Formula	Space group	Case	Functional	Total spin magnetic moment of the cell [Bohr magnetons]	Maximum spin magnetic moment on a single atom [Bohr magnetons]
beta1-K₂ThF₆	-	neutral K monovacancy, 27 atoms/cell	MGGAC	1.013	0.162
LiZnPO4	I-4	Ge substituting for P, 1 in 5	DFT-PBEsol	1	0.147